Calculated properties

Ir incorporated on the Ge sublattice in rutile germanium oxide [P4_2/mnm] (charge 0, spin 1/2, about D2h symmetry, nucleus: Ge with 6 O at 1.88 to 1.91 Å, 3.44 Å from the atom with the most spin, mean of 4 alike) was studied in PBEsol on HSE06 geometries, where its quadrupole coupling eQVzz/h of ⁷³Ge equals 14.0 MHz and its net spin on the atom (in its Voronoi cell) equals 0.000 electrons.